[DFT (r2SCAN)] ScAl6 (space group Cmmm): E_form = -0.2 eV per atom
[DFT (r2SCAN)] ThRuSi2 (space group Cmcm): E_form = -0.9 eV per atom
[DFT (r2SCAN)] Tb5Al4C6H2 (space group R-3m): E_form = -0.5 eV per atom
[DFT (r2SCAN)] Sr2Al12H (space group Pm), no spin: E_form = -0.1 eV per atom
[r2SCAN+D4] WS3Cl (space group P-1): E_form = -0.6 eV per atom
[DFT (r2SCAN)] BaZrSi3O9 (space group P-6c2): E_form = -3.3 eV per atom
[DFT (r2SCAN)] NaAl3Ti2O9 (space group R-3): E_form = -3.1 eV per atom
[DFT (PBEsol)] Sr2ScSbO6 (space group C2/m): E_form = -2.8 eV per atom
[DFT (r2SCAN)] CeEuRu6B4 (space group Pmmm): E_form = -0.4 eV per atom
[r2SCAN+rVV10] Pb(HF2)F (space group P21/m): E_form = -2.2 eV per atom
[DFT (r2SCAN)] Mo4Sn (space group P4/nmm): E_form = 0.1 eV per atom
[DFT (r2SCAN)] SrCdGeS4 (space group Ama2): E_form = -1.2 eV per atom
[DFT (r2SCAN)] KCu4Ge2 (space group R-3m): E_form = 0.0 eV per atom
[DFT (LDA)] Zr2CoAg2 (space group I4/mmm): E_form = -0.1 eV per atom
[DFT (r2SCAN)] Be4P6N12S (space group P1): E_form = -0.8 eV per atom
[r2SCAN+rVV10] Na3Y8Ir9 (space group P4/mmm): E_form = -0.6 eV per atom